- PbPdCl₆ (R3̄m, No. 166): r²SCAN (remark: doubtful) static dielectric constant 12.3
- AgCs₂As (Cmcm, No. 63), +4.5% biaxial strain in the (001) plane: r²SCAN+D4 static dielectric constant 12.1
- Zn₃Mg₂O₅ (I4̄m2, No. 119): GGA-PBEsol static dielectric constant 8.0
- AlLuLa₂O₆ (R3̄, No. 148): GGA-PBEsol static dielectric constant 33.6
- Mg₃CdSe₄ (R3̄m, No. 166): r²SCAN static dielectric constant 20.9
- CdCaSi₂N₄ (I4̄, No. 82), on the lattice of CaZnSi2N4: r²SCAN+D4 static dielectric constant 10.3
- La₂Cs₂SSe₃ (P3m1, No. 156), +1.5% biaxial strain in the (0001) plane: GGA-PBEsol static dielectric constant 13.1
- Mg₃Ba₃SbAs₂H₃ (R3, No. 146): r²SCAN static dielectric constant 14.3
- BaCa2S3 (Immm): r²SCAN static dielectric constant 15.2
- MgTe (magnesium telluride) (P4₂/mnm, No. 136), at 1 GPa: GGA-PBEsol static dielectric constant 7.6; vs lab value: MgTe (β, wurtzite, P63mc) at ambient pressure: static permittivity = 6.1
- titanium(IV) oxide(B) (C2/m, No. 12), +0.5% uniaxial strain along [001]: r²SCAN static dielectric constant 29.6; vs lab value: unstrained TiO2 (rutile, P42/mnm): static permittivity = 85 (ceramic)
- Na₂HOCl (P2₁/m, No. 11): GGA-PBEsol static dielectric constant 7.2
- SnHfSi2O8 (Cmm2): GGA-PBEsol static dielectric constant 20.9
- Mg₂Li₂RbCsO₄ (Cm, No. 8): GGA-PBEsol static dielectric constant 11.3
- CsCdGaCl6 (P312), on the lattice of CsPbGaCl6: GGA-PBEsol static dielectric constant 9.0
- WHfK₂O₆ (Fm3̄m, No. 225): GGA-PBEsol static dielectric constant 67.1